First-principles data

Q: What does r2SCAN+rVV10 with HSE06 band edges give for monolayer SnSe on Sc(0001) (remark: the sheet didn't stay whole; this method failed a lab check: a barrier's change between two contacts, against spectra)?
A: The electron barrier is 0.803 eV and the hole barrier is 0.742 eV.